O vacancy with 2 added H atoms near the amorphous HfO2/amorphous InGaZn4O7 interface, 1.8 angstroms inside the InGaZn4O7 (amorphous) from interface 1 by DFT (r2SCAN) (remark: one site in one model; a lower structure may be missing; the passivant doesn't stay bonded at the defect; binding against interstitial H probably comes from the glass's unlike sites, not an attraction; not checked against measurements) -> binding energy (positive if bound) relative to 2 separate atoms of interstitial H 5.8 Å into the amorphous InGaZn4O7, Fermi level at mid-gap of amorphous InGaZn4O7 0.65 eV